trichromium silicide (Cr₃Si) in Pm-3n | GW (G0W0 from PBE) | theoretical energy band gap: 0.00 eV [expt.: band gap = 0 eV (A15, metallic, no gap)]
Al₂B in P-3m1, on the lattice of Al2C | BEEF-vdW (remark: without LO-TO splitting) | highest Γ-point phonon frequency: 640 1/cm